## orthorhombic In2 Mg1 Rh1 (021) (#63)
r2SCAN results
surface energy: 0.97 J/m2

## triclinic O12 Pb3 Sr1 Tl1 V3 (001) (#2)
r2SCAN results
surface energy: 0.26 J/m2

## BaLaGaHfO6 (R3), (11-23) surface
r2SCAN results
surface energy: 1.15 J/m2

## monoclinic Pd5 Tl3 (100) (#15)
r2SCAN results
surface energy: 0.97 J/m2

## triclinic Bi2 Hf3 Lu2 O12 (111) (#2)
r2SCAN results
surface energy: 0.77 J/m2

## TiWMn2Fe2Si2 (I-42d), (112) surface, no spin
r2SCAN results
surface energy: 3.44 J/m2

## Zr2W3Re (Pmma), (102) surface
r2SCAN results
surface energy: 3.25 J/m2

## tetragonal N1 Zr2 (101) (#141)
r2SCAN results
surface energy: 2.30 J/m2

## PdAl2 (Fm-3m), (311) surface
r2SCAN results
surface energy: 1.33 J/m2

## rhombohedral Co3 Ge2 (101̄1) (#166)
r2SCAN results
surface energy: 1.40 J/m2

## BGO (Bi₄Ge₃O₁₂), (110)-oriented surface
r2SCAN results
surface energy: 0.77 J/m2

## tetragonal Ca2 Sn5 Te8 (001) (#123)
r²SCAN+rVV10 results
surface energy: 0.28 J/m2

## orthorhombic Nb3 O9 Sm1 (010) (#33)
r2SCAN results
surface energy: 0.96 J/m2

## monoclinic Be1 Cu2 Si1 Te4 (110) (#7)
r²SCAN+rVV10 results
surface energy: 0.44 J/m2

## orthorhombic In8 Ni1 Se6 (111) (#58), without spin polarization
r²SCAN+rVV10 results
surface energy: 0.52 J/m2

## hexagonal Mg32 S6 Se25 Te1 (112̄0) (#187)
r2SCAN results
surface energy: 0.72 J/m2

## AcNbO4 (I41/a), (114) surface
r2SCAN results
surface energy: 0.93 J/m2

## hexagonal Hf3 Si3 Ta2 (112̄2) (#193)
r2SCAN results
surface energy: 2.30 J/m2

## Tl2WO6 (P321), (01-11) surface
r2SCAN results
surface energy: 0.76 J/m2

## o-P₂O₅ (111)
r2SCAN results
remark: may be polar
surface energy: 0.96 J/m2

## monoclinic Al1 F4 Li1 (100) (#14)
r2SCAN results
surface energy: 0.67 J/m2

## Ba2RhH6 (I4/mmm), (112) surface
r2SCAN results
surface energy: 0.47 J/m2

## monoclinic Ga3 Ge2 In1 S2 (010) (#7)
r2SCAN results
surface energy: 0.54 J/m2

## tetragonal Co1 Na1 Ni2 O6 (001) (#141), without spin polarization
r²SCAN+U+rVV10 results
surface energy: 1.35 J/m2